HSE12 run on tetragonal Ag-Au-In compound Ag3AuIn8 (space group No. 87) (remark: doubtful: it includes the strain energy of another functional's geometry) finished: ΔE relative to the P422 configuration = 0.675 meV per atom